Calculated properties

| formula | system | method | remark | result |
|---|---|---|---|---|
| rutile TiO2 with 2 Ti replaced by Y and 1 oxygen vacancy in a supercell of 8 formula units | lowest arrangement found, (110) film at +2% biaxial strain, space group Imm2, the ideal rutile cell's axes a ≤ b | GGA-PBEsol | the same calculation in r2SCAN+rVV10 missed its lab check; for one orientation of the dopants; r2SCAN+rVV10 missed a lab check of how strain shifts anatase's soft mode; undoped rutile TiO2 comes out much too soft | frequency of the a-polarised soft phonon 166 1/cm; frequency of the b-polarised soft phonon 166 1/cm; soft phonon frequency for polarization along c 111 1/cm; fraction of the a-axis ionic permittivity due to the soft mode 0.78; soft-mode fraction of the ionic dielectric tensor component ε_ion,bb 0.78; soft-mode dielectric strength normalised to the sum over all polar phonons (E ∥ c) 0.33 |
| gas-phase formation of Nb(CH3O)F4 and HF from NbF5 and CH3OH by protonolysis | - | r2SCAN-D4//ωB97X-D3(BJ) | the same calculation in ωB97M-V missed its lab check on transition metals' reaction enthalpies | enthalpy change from reactants to products at 298 K 7.4 kJ/mol |